LDA gives tetragonal lithium thiophosphate (No. 121) a TDDFT absorption depth at 30.4 nm of 422.6 nm, a TDDFT absorption depth at 58.4 nm of 23.0 nm, a TDDFT reflectance at 30.4 nm of 0.15 %, a TDDFT reflectance at 58.4 nm of 7.1 % and an optical penetration depth at 30.4 nm divided by that at 58.4 nm of 18.4.

LDA predicts that hexagonal ScRh6P4 (No. 187) has a TDDFT absorption depth at 30.4 nm of 12.0 nm, a TDDFT absorption depth at 58.4 nm of 7.3 nm, a TDDFT reflectance at 30.4 nm of 2.0 % and a TDDFT reflectance at 58.4 nm of 21.7 %.